Computed values

1. Rh5Ir4Pt in P4/mmm: r2SCAN interband ε2 (3 eV) 16, interband ε2 (5 eV) 4.0
2. PrTbH2I4 in P-6m2: r²SCAN+rVV10 volume 27.8 Å³ per atom
3. C24H23NO5S in P1: r²SCAN+rVV10 electron mass (along c) 2.3 m_e
4. HfTiZn4 in Pmmm: r2SCAN states at the Fermi level per eV per atom of its element (Hf 5d) 1.39, states at the Fermi level per eV per atom of its element (Ti 3d) 1.60, states at the Fermi level per eV per atom of its element (Zn 3d) 0.023
5. V2WRu5 in Pbam: r2SCAN states at the Fermi level per eV per atom of its element (V 3d) 0.42, states at the Fermi level per eV per atom of its element (W 5d) 0.22, states at the Fermi level per eV per atom of its element (Ru 4d) 0.45
6. C16H10O4 in P21/c: r²SCAN+rVV10 mean Bader basin volume (C) 10.6 Å³, mean Bader basin volume (H) 6.1 Å³, mean Bader basin volume (O) 14.0 Å³
7. CdBi2 in Pnnm: r²SCAN+rVV10 colour CIELAB (L*) 85, colour CIELAB (a*) -1, colour CIELAB (b*) 6, colour CIELAB (C*) 6
8. Y6IrCu5 in Cmmm: r2SCAN colour CIELAB (L*) 70, colour CIELAB (a*) 4, colour CIELAB (b*) 7, colour CIELAB (C*) 8
9. BaSrAl4O8 in Imm2: r²SCAN shifted to the HSE06 gap onset of direct absorption at 1 per μm 6.80 eV, calculated onset above band gap 0.68 eV, onset of direct absorption at 10 per μm 7.34 eV, direct absorption at 589 nm 0.00 per μm, efficiency of an ideal solar cell 0.5 μm thick by direct absorption 0.0 %
10. Zr2RuZn3 in R-3m: r2SCAN states at the Fermi level 0.55 per eV per atom
11. K2NaZnH5 in I4/mcm: r²SCAN shifted to the HSE06 gap refractive index at long wavelengths 1.69, electronic permittivity 2.87, refractive index at 589 nm 1.74, birefringence at long wavelengths 0.015, birefringence at 589 nm 0.021, Abbe number 21
12. Mg3Zn4 in P63/m: r2SCAN plasma frequency 5.86 eV, rms Fermi velocity 9.13 ×10⁵ m/s, resistivity times mean free path 13.7 ×10⁻¹⁶ Ω m², lowest plasma frequency 5.78 eV, highest plasma frequency 6.03 eV, resistivity times mean free path along best axis 12.7 ×10⁻¹⁶ Ω m²
13. Sr3Y2Ge3O12 in Ia-3d: r2SCAN mean electron mass 0.43 electron masses
14. BaHf15O31 in P1: r2SCAN hole mass (at 16° from the normal to the bc plane) 2.1 m_e, hole mass (at 16° from b) 15 m_e
15. Pd6In2As in P-62m: r2SCAN shear modulus 33.2 GPa, Young's modulus 92.4 GPa, Poisson ratio 0.39, density 10.6 g/cm³, hydrostatic bulk modulus 137 GPa, universal anisotropy index 1.9
16. AgSn2Sb in R-3m: r²SCAN+rVV10 states at Fermi level with spin-orbit coupling 0.39 per eV per atom
17. La2Pd6P3 in P-62m: r2SCAN bulk modulus 129 GPa
18. C5H18CeClO10 in P-1: r²SCAN+rVV10 net moment 0.03 μB per atom
19. RaLaCuS3 in Cmcm: r²SCAN+rVV10 mean Bader basin volume (Ra) 30.2 Å³, mean Bader basin volume (La) 20.4 Å³, mean Bader basin volume (Cu) 14.2 Å³, mean Bader basin volume (S) 29.7 Å³
20. PbInBr2F in Pmmn: r²SCAN+rVV10 nearest neighbours (Pb–F) 2.26 Å, nearest neighbours (In–F) 2.50 Å, nearest neighbours (Pb–Br) 3.05 Å
21. TlIn2NpI6 in R3: r²SCAN+U mean Bader charge (Tl) 0.64 e, mean Bader charge (In) 0.67 e, mean Bader charge (Np) 1.84 e, mean Bader charge (I) -0.64 e
22. Ti3SeBr7 in P3: r²SCAN+U+rVV10 effective density of valence states at 300 K 4.2e+20 per cm³, distance to the next valence band of its spin 0.00 eV, distance to the valence top of the other spin 0.96 eV
23. MgPdAg in P63/mmc: r2SCAN unscreened plasma energy of free electrons 7.80 eV, least unscreened plasma energy over polarisations 7.55 eV, plasmonic quality −ε1/ε2 at 633 nm 3.0, sunlight absorbed by an opaque piece 20 %, daylight through a 10 nm film 55 %, width of hyperbolic range 0.00 eV
24. Li3Pb2US6 in C2/m: r2SCAN field gradient Vzz (Pb) 2.71 ×10²¹ V/m², field gradient's asymmetry (Pb) 0.64